Computed values

compound & space group & method & wire-grid extinction ratio at 365 nm [dB] & wire-grid transmittance at 365 nm [%] \\
\hline
In$_{2}$LiGeSb & #160 & Meep, on r²SCAN+rVV10 & 47.8 & 60 \\